Compound, Symmetry, System, expt., Theory, Remark, Result
zirconium(IV) sulfide, "R-3m, #166", -, "ZrS2 (phase not stated): band gap = 1.68 eV (single crystal, 298 K, indirect, E perpendicular to c, optical transmission)", HSE06+D3(BJ), -, calculated VBM–CBM gap 1.6 eV
ordered Ba0.5Ca0.5Rh2In, "P2/m, #10", -, -, r2SCAN, -, shortest In–neighbor distance in the first coordination shell 2.666 angstrom; maximum first-shell In–neighbour separation r_max 2.693 angstrom
beta-Zn2V2O7, C2/m, -4.5% biaxial strain in the (001) plane, -, r2SCAN, -, strain energy Es 22.34 meV per atom; mean biaxial stress (tension positive) -6.931 GPa
CoAlCl6, C2, -, -, r²SCAN+rVV10, -, a-axis lattice constant 5.815 angstrom; unit-cell parameter b 10.06 angstrom; c-axis lattice parameter 5.997 angstrom; ρ 2.976 g cm⁻³; mean nearest-neighbour (NN) spacing 2.255 angstrom
mercuric sulfide, "P3121, #152", -, "formation enthalpy = -58.16 kJ/mol (298 K, red form)", rev-vdW-DF2, -, formation energy from the elements -0.1 eV per atom
Cr3Rh4, "I4/mmm, #139", -, -, PBEsol, -, V/N 13 Å³/atom
Cs3H3MoO3, "R3, #146", -, -, HSE06, -, calculated lowest direct bandgap 4.163 eV
IrRhSn4, "P4/mmm, #123", -, -, PET-OMat-S (machine-learned potential), -, Hill shear modulus 22.56 GPa; isotropic Young's modulus in the Voigt–Reuss–Hill (VRH) scheme 63.07 GPa; elastic stiffness c11 133.2 GPa; elastic stiffness c12 90.44 GPa; elastic stiffness c13 86.29 GPa; elastic stiffness c33 135.5 GPa
Co3Mn, "R-3m, #166", -, -, r2SCAN, -, a-axis lattice constant 5.030 angstrom; c-axis lattice parameter 19.16 angstrom; ρ 8.251 g cm⁻³; mean nearest-neighbour (NN) spacing 2.515 angstrom; closest interatomic contact involving cobalt 2.514 angstrom
Al6MoW2, "C222, #21", -, -, OFR2, -, reflectance (589 nm) 45.53 %; refractive index at 589 nm 2.179; k at 589 nm 2.428; refractive index at 193 nm 2.037; k at 193 nm 3.216
ScS4, P4/mcc, -, -, OFR2, doubtful, density of electronic states g(E) within roughly 0.2 eV on either side of the Fermi level 0.287 states/eV per atom
InNi2Np2, "P4/mbm, #127", "+3.6% uniaxial strain along [110], other dimensions held", -, PBEsol, not the ground state, mean nearest-neighbour (NN) spacing 2.741 angstrom; shortest In–neighbor distance in the first coordination shell 2.763 angstrom; maximum first-shell In–neighbour separation r_max 2.825 angstrom
MgPb4S5, "R-3m, #166", -, -, HSE06, -, formation energy from the elements -0.7 eV per atom
Ag2CdSnSe4, Ama2, -, -, PET-OMat-S (machine-learned potential), -, Hill shear modulus 9.34 GPa; isotropic Young's modulus in the Voigt–Reuss–Hill (VRH) scheme 25.97 GPa; largest normal-mode wavenumber at the simulation cell's Brillouin-zone center 200.6 cm^-1; total-energy difference E − E(ordered I-42m) 66.28 meV per atom; ν_VRH 0.391; polycrystalline longitudinal sound velocity 3.104 km s⁻¹
AgAuPd2Sn4, "P-3m1, #164", -, -, LDA, doubtful: it includes the strain energy of another functional's geometry, formation energy from the elements -0.3 eV per atom
γ-N3Nb4, "I4/mmm, #139", +6.75% shear strain between [001] and [100], "unstrained NbN0.75 (alloy): band gap = 0 eV (metallic, no gap)", vdW-DF3-opt2, -, calculated VBM–CBM gap 0.0 eV